Simulation summary

CCHC(C)O* → CCC(C)O* + H* on Mo(110) | harmonic transition-state theory on RPBE//rev-vdW-DF2 | log10(k1/s⁻¹), forward step, T = 200 °C 2.2 | log10(k1/s⁻¹), forward step, T = 300 °C 4.1 | log10(k1/s⁻¹), forward step, T = 400 °C 5.5 | common logarithm of the rate constant of the back reaction in s⁻¹ per site, at 300 °C and unit coverages 5.4
the reaction COOH* → CO2* + H* on Ru(0001) | harmonic transition-state theory on optB88-vdW//rev-vdW-DF2 (remark: the same calculation in rev-vdW-DF2 missed its lab check on barriers) | log10(k1/s⁻¹), forward step, T = 200 °C 4.0 | log10(k1/s⁻¹), forward step, T = 300 °C 5.6 | log10(k1/s⁻¹), forward step, T = 400 °C 6.7 | common logarithm of the rate constant of the back reaction in s⁻¹ per site, at 300 °C and unit coverages 3.8
CF₂C(O)CC(CF₃)O(ads) → CC(CF₃)O(ads) + CF₂CO(ads) on Rh(211) | harmonic transition-state theory on optB88-vdW//rev-vdW-DF2 (remark: the same calculation in rev-vdW-DF2 missed its lab check on barriers) | log10(k1/s⁻¹), forward step, T = 200 °C 3.0 | log10(k1/s⁻¹), forward step, T = 300 °C 4.8 | log10(k1/s⁻¹), forward step, T = 400 °C 6.1 | common logarithm of the rate constant of the back reaction in s⁻¹ per site, at 300 °C and unit coverages -0.8
surface reaction NH(ads) → H(ads) + N(ads) on Ir(111) | harmonic transition-state theory on RPBE//rev-vdW-DF2 | log10(k1/s⁻¹), forward step, T = 200 °C 2.1 | log10(k1/s⁻¹), forward step, T = 300 °C 4.1 | log10(k1/s⁻¹), forward step, T = 400 °C 5.5 | common logarithm of the rate constant of the back reaction in s⁻¹ per site, at 300 °C and unit coverages 4.7
SiH₃Cl* → SiH₃* + Cl* on Ru/Si-terminated RuSi(110) with the CsCl structure | harmonic transition-state theory on rev-vdW-DF2 (remark: this method missed its lab check on barriers; the saddle has no imaginary mode on a rigid slab; it probably has a faster way to split) | log10(k1/s⁻¹), forward step, T = 200 °C 4.7 | log10(k1/s⁻¹), forward step, T = 300 °C 6.1 | log10(k1/s⁻¹), forward step, T = 400 °C 7.1 | common logarithm of the rate constant of the back reaction in s⁻¹ per site, at 300 °C and unit coverages 8.8 | log10 of the probability of reaction per surface impingement from the gas at 300 °C 0.0
reaction TiI4* + SiI3* → TiI3* + SiI4* on Si-terminated C49-TiSi2(021) (axes a < c < b) | harmonic transition-state theory on RPBE//rev-vdW-DF2 (remark: the surface itself rearranges; an adsorbate has partly split; close to its periodic image, so may depend on the cell's size; further bonds break past the saddle) | log10 of the site-normalized forward rate constant in s⁻¹ at unit coverages, 200 °C 5.3 | log10 of the site-normalized forward rate constant in s⁻¹ at unit coverages, 300 °C 6.7 | log10 of the site-normalized forward rate constant in s⁻¹ at unit coverages, 400 °C 7.6